An O atom (bonded to 1 In, 1 Ga and 1 Zn at 1.84 to 2.12 Å) in reduced-density amorphous InGaZnO₄ (ρ = 4.75 g cm⁻³) (pristine, quenched model 8) was studied in LAK on r2SCAN geometries (remark: such values missed their lab check; a learned potential made the glass), where its nuclear quadrupole coupling constant C_Q of ¹⁷O equals -3.79 MHz.